Q: What does r²SCAN give for Mn2NiPd (space group P4/nmm, no. 129) (remark: not the ground state; doubtful: it relaxed to a cell whose proportions differ from the given one's by over 8%)?
A: The lowest zone-centre optic mode frequency (negative when imaginary) is 80.48 cm⁻¹.